Compound, Functional, "Pt-H distance (new bond, first product) [Å]", MBO of the newly formed Pt–H bond in product 1, Charge on Pt in the first product from Hirshfeld population analysis [e], Length of the new aluminum–carbon bond in the second reaction product [Å], Mayer bond index for the Al-C bond formed in the second product, Hirshfeld charge on Al in the second product [e]
the gas-phase ligand exchange Pt(MeCp)(CH3)3 + AlH3 → PtH(MeCp)(CH3)2 + AlH2(CH3), ωB97X-D3(BJ), 1.54, 0.87, 0.41, 1.95, 1.07, 0.52